Calculated properties

DFT (PBEsol) predicts that the Σ99 (771)[1-10] symmetric tilt grain boundary in rock-salt TiN (remark: not checked against measurements; a lower structure may exist) has a grain boundary formation energy of 1.902 J/m².
DFT (r2SCAN) predicts that the Σ9 (221)[1-10] symmetric tilt grain boundary in fluorite NiSi2 (remark: not checked against measurements) has a GBE of 0.744 J/m² and an excess volume per unit area of 0.24 Å.
RPBE gives the Σ5 (310)[001] symmetric tilt grain boundary in fcc Al (remark: the same calculation in r2SCAN missed its lab check) a grain boundary formation energy of 0.465 J/m².
RPBE predicts that the Σ67 (337)[1-10] symmetrical tilt boundary in face-centered cubic silver (remark: the same calculation in r2SCAN missed its lab check; a lower structure may exist; may depend on the cell's size) has a grain boundary formation energy of 0.296 J/m².
DFT (PBEsol) gives the asymmetric 40.5° grain boundary (5 -14 3)/(-5 -13 6) (Σ23) in L12 Al3Sc (remark: not checked against measurements) a GBE of 1.15 J/m².
RPBE predicts that the asymmetric 26.5° grain boundary (7 -12 4)/(-13 -6 2) (Σ19) in CsCl-type NiAl (remark: not checked against measurements) has a GBE of 0.86 J/m².
DFT (r2SCAN) predicts that the Σ3 (55-1)/(117)[1-10] asymmetric tilt grain boundary in fcc Au (remark: this method missed its lab check) has a GBE of 0.226 J/m² and an excess volume per unit area of 0.20 Å.
DFT (r2SCAN) gives the Σ13 (510)[001] symmetric tilt grain boundary in bcc Nb (remark: this method missed its lab check) a GBE of 1.105 J/m² and an excess volume per unit area of 0.14 Å.
DFT (r2SCAN) predicts that the Σ17 (223)[1-10] symmetric tilt grain boundary in rock-salt TaC (remark: not checked against measurements) has a GBE of 2.256 J/m² and an excess volume per unit area of 0.24 Å.
DFT (r2SCAN) predicts that the Sigma 25 (710)[001] symmetric tilt CSL boundary in Mo (BCC) (remark: this method missed its lab check) has a grain boundary formation energy of 1.770 J/m² and an excess volume per unit area of 0.18 Å.
DFT (PBEsol) gives the Σ5 (001) twist grain boundary in fcc Rh (remark: the same calculation in r2SCAN missed its lab check) a grain boundary formation energy of 1.341 J/m².
DFT (r2SCAN) gives the Σ59 (553)[1-10] symmetric tilt grain boundary in rock-salt ZrN (remark: not checked against measurements) a GBE of 2.189 J/m² and an excess volume per unit area of 0.68 Å.
hybrid DFT (HSE06) predicts that the (111) TB in monoclinic HfO2 (remark: not checked against measurements) has a grain boundary formation energy of 1.054 J/m².
RPBE gives the Σ37 (610)[001] symmetric tilt grain boundary in CsCl-type IrAl (remark: not checked against measurements) a grain boundary formation energy of 1.094 J/m².
DFT (PBEsol) gives the WC(20-23) twin GB (WC prototype) (remark: not checked against measurements) a grain boundary formation energy of 3.302 J/m².
DFT (PBEsol) gives Σ3 [1-10] tilt ATGB in fcc Cu with (77-5) and (-1 -1 11) terminating planes (remark: the same calculation in r2SCAN missed its lab check; may depend on the cell's size) a grain boundary formation energy of 0.681 J/m².